Computed values

When the reaction HCOOH* → HCOO* + H* on Rh(111) precovered with 1.9 (Cp) per nm² (1.57 nm² cell) is calculated with harmonic transition-state theory on RPBE//rev-vdW-DF2 (remark: an adsorbed state may be short-lived), the log10 k_fwd (s⁻¹) at 200 °C is 11.6, the log10 k_fwd (s⁻¹) at 300 °C is 11.9 and the log10 k_fwd (s⁻¹) at 400 °C is 12.1.

We ran harmonic transition-state theory on RPBE//rev-vdW-DF2 on the reaction Mo(acac)* → Mo(CH3C(O)CHC(CH2)O)* + H* on Mo(321) (acac: acetylacetonate) and found that its log10 k_fwd (s⁻¹) at 200 °C is 8.9, its log10 k_fwd (s⁻¹) at 300 °C is 9.5, its log10 k_fwd (s⁻¹) at 400 °C is 10.0 and its log10 of the site-normalized backward rate constant in s⁻¹ at unit coverages, 300 °C is 3.8.